DFT results

Compound & Symmetry & Case & Theory & DOS within ~0.2 eV of EF [states/eV per atom] & Average band velocity magnitude at EF [10⁵ m/s] \\
\hline
AlAuCaSr & Amm2 & same cell size and shape as SrCaAuZn & DFT-LDA & 0.823 & 3.876 \\